First-principles data

At the r2SCAN level, a Mn-for-W substitution (Mn_{W}) in ditungsten nitride (I4_1/amd) shows a partial charge on manganese from Bader analysis of 0.83 e, an atomic magnetic moment of manganese of 3.52 Bohr magnetons, a defect relaxation volume of -0.3 Å3, a d_min(Mn-N) of 2.14 Å and a d_min(Mn-W) of 2.77 Å. According to ωB97M-V//ωB97X-D3(BJ), the gas-phase dissociative ionization e⁻ + CrO2(OEt)2 → CrO(OEt)2⁺ + O + 2 e⁻ (remark: not checked against measurements; the double hybrid and the other functionals disagree) has a thermodynamic energy threshold E_thr at 0 K of 12.38 eV. At the HISS level, a Ge dangling bond (backed by three Ge) near the interface of GeO2 on Ge(001) (1.5 Å into the Ge from interface 2, total charge 0, reaction: Ge• + H2O → Ge-OH + H) (remark: one path at one site in one model; not checked against measurements) shows an initial-state energy on the reaction path, measured from the bare neutral dangling bond and isolated H2O of 0.00 eV. According to harmonic transition-state theory on rev-vdW-DF2, the surface reaction SiH3Cl* → SiH2Cl* + H* on silicon-terminated tetragonal MoSi2(112) precovered with 4.0 PF3/nm² (slab area 1.24 × 10⁻¹⁴ cm² per cell) (remark: this method missed its lab check on clean surfaces' barriers; an adsorbed state may be short-lived; the layer has a lower arrangement that the search missed; the search may have missed a lower arrangement of the layer) has a base-10 logarithm of the forward reaction rate constant in s⁻¹ at 200 °C of 6.6, a base-10 logarithm of the forward reaction rate constant in s⁻¹ at 300 °C of 7.4 and a base-10 logarithm of the forward reaction rate constant in s⁻¹ at 400 °C of 8.0. According to r2SCAN+rVV10, a platinum adatom on aluminum (110) (remark: this method missed its lab check on metal adatoms; one such structure, met by chance) has an E_ads relative to the isolated atom, incorporated or surface-restructured configuration of -8.089 eV. According to HSE06 on r2SCAN geometries, an In atom (bonded to 5 O; 3.17 Å from the defect) at interstitial H (charge -1; as a hydroxyl; nearest metals Zn at 2.4 Å, Zn at 2.5 Å, Zn at 2.7 Å, Zn at 2.8 Å and In at 2.8 Å) in amorphous In-Zn mixed oxide with a molar In-to-Zn ratio of 1:5 (remark: such values missed their lab check, which had only other elements; a learned potential made the glass; it may ionize in a larger cell; metals trap two of the electrons, and in HSE06 such forms are almost never as stable as charge +1; includes a lasting rearrangement of the glass) has a QCC C_Q for In-115 of -230 MHz. At the RPBE level, Si diffusion within the Σ5 symmetric tilt grain boundary with (310) boundary plane and [001] tilt axis in fcc Rh (remark: the same calculation in r2SCAN missed its lab check; may depend on the cell's width) shows an activation energy Q for diffusion parallel to [001], incl. any defect formation of 1.45 eV, an activation energy Q for diffusion parallel to [1-30], incl. any defect formation of 1.73 eV, a change in diffusion activation energy from bulk to boundary (direction of lowest activation energy) of -1.17 eV and an effective boundary activation energy with segregation, Qgb + E_seg, minus the bulk activation energy (lowest-Q direction) of -1.84 eV. According to HSE06 on r2SCAN+rVV10 geometries, substitutionally doped 2H-MoS2 (P63/mmc, I on S, site fraction 6.25%, N_I = 2.3×10²¹ cm⁻³) (layered bulk, neutral dopants in a periodic supercell, undoped r2SCAN+rVV10 lattice parameters, without SOC) (remark: not checked against measurements; the conduction band edge is ill-defined) has a doping-induced shift of the lowest level of the split conduction band edge of -0.658 eV, a spectral weight of the lowest sublevel of the split CBM of 24 %, a ΔE of the second-lowest split CBM level (doped minus undoped) of -0.174 eV and an unfolded spectral weight of the second-lowest component of the split conduction band minimum of 53 %. At the r2SCAN ΔSCF level, an N atom (bonded to 6 Ta at 2.18 to 2.29 Å; 3.2 Å from the defect's centre; 4.4 Å into the electrode from the electrode's outer plane) at an N vacancy (4.4 Å into the electrode from the electrode's outer plane) in a stack of amorphous Al2O3 layer between (001)-oriented TaN electrodes with an additional 4.8 oxygen atoms per square nanometre (remark: atoms' shifts narrowly missed their lab check; one small model of the interface; the stack has a lower, rebuilt form) shows a N 1s core-electron binding energy (CEBE) from the Fermi level, with one-line calibration to experiment of 397.77 eV and a N 1s binding energy shift with respect to the average peak position within the electrode without the defect of -0.38 eV. According to r2SCAN on r2SCAN+rVV10 geometries, hexagonal 2H-MoTe2 (P63/mmc) with Te sites 2.08% occupied by Sb (5.4×10²⁰ dopants/cm³) (layered bulk, neutral dopants in a periodic supercell, undoped r2SCAN+rVV10 lattice parameters, without SOC) (remark: the same calculation in HSE06 missed its lab check) has a calculated bandgap shift upon doping, measured between the host-like band edges of -0.053 eV. At the PBEsol level, diffusion of Co atoms along the Σ5 (310) symmetric tilt grain boundary ([001] tilt axis) in bcc Nb (remark: the same calculation in r2SCAN missed its lab check) shows a Co_Nb–V_Nb pair migration barrier along [001] of 1.70 eV and a Co_Nb–V_Nb pair migration barrier along [1-30] of 1.70 eV. At the optB88-vdW//rev-vdW-DF2 level, dissociation of adsorbed RuF5 into RuF4* and F* on the Ru/Si-terminated (110) surface of CsCl-type RuSi at a Cl precoverage of 6.2 nm⁻² (slab area 0.97 × 10⁻¹⁴ cm² per cell) (remark: the same calculation in rev-vdW-DF2 missed its lab check on clean surfaces' barriers; the saddle has no imaginary mode on a rigid slab; the surface itself rearranges; the search may have missed a lower arrangement of the layer) shows a transition-state energy relative to the gas-phase reactant of -3.11 eV and a ΔETS relative to the clean surface (gas-phase reference for both) of 0.67 eV. At the ωB97X-D3(BJ) level, gaseous NbH3CpCl shows an electric dipole moment of 3.95 D. According to r2SCAN on r2SCAN+rVV10 geometries, a surface Al atom (bonded to 5 O, and to N of the adsorbate; 0.9 Å below the adsorbate-free surface's top heavy atom) beside reacted SiMe3(NMe2) (split into C4H12NSi (on Al and O) and CH3 (on Al)) on bare a-Al2O3 surface (surface coverage 0.90 nm⁻²) (remark: one small patch, and a learned potential made the glass; other products may be lower) has a net Bader charge of the aluminum atom in the ground state of 2.51 e and a Bader atomic charge q(Al) in the core-hole final state, hole charge counted of 2.92 e. At the HISS level, an O vacancy with added 2 F near the interface of HfO2/SiO2 on Si(001) (model 2) (top interface SiO2/Si(001), no. 1, 0.0 Å on the Si side) (remark: one site in one model; not checked against measurements) shows an E_bind(2 F) referenced to free atoms, positive for binding, q = 0 for both initial and final states of 9.78 eV, a binding energy relative to 2 atomic F (positive if bound), EF = 0 at the Si VBM of 9.78 eV, a binding energy relative to 2 atomic F (positive if bound), Fermi level at the center of the Si bandgap of 9.78 eV and a binding energy vs. 2 free F atoms (bound if > 0), Fermi energy at the conduction-band minimum of Si of 9.78 eV. At the B3LYP-D4/C-PCM with no outer waters level, aqueous [B(H2PO4)2(OH)(H2O)] (tetrahedral, singlet, ligand bound by 2 phosphoryl O, protonated at phosphoryl O ×4; ligand, in any protonation state: phosphate) shows a B–O(phosphoryl) bond length of 1.474 Å, a B–OH distance of 1.408 Å and a B–Ow bond distance of 1.563 Å.